crystal  symmetry  case  method  result
Sn2PdCs6  R-3m, No. 166  -  r²SCAN  formation energy -0.14 eV/atom
NbAs  I41md  species: O2  r²SCAN  energy released on O2 uptake 7.03 eV per molecule; gravimetric O2 uptake in the first step 11.5 %
Hf5Ge4  Pnma, No. 62  (121)-oriented surface  r²SCAN  work function Φ 4.21 eV
TiV2O6  Cm  -  r²SCAN+U  atomic volume 10.9 Å³ per atom
Ni6YGe4  P-6m2, No. 187  (20-21)-oriented surface  RPBE  adsorption energy of atomic hydrogen at the GGA-RPBE level -0.72 eV; adsorption energy of atomic oxygen at the GGA-RPBE level -0.69 eV; RPBE adsorption energy difference E_ads(H) − E_ads(O) -0.02 eV
La3Te2S  P-3m1, No. 164  -  LDA  magnetization M 0.00 μB/atom
V2InO5  Cmcm, No. 63  -  r²SCAN+U  formation energy -2.28 eV/atom
Al6MoHf  P4/mmm, No. 123  (101)-oriented surface  r²SCAN  surface energy per unit area 1.67 J/m2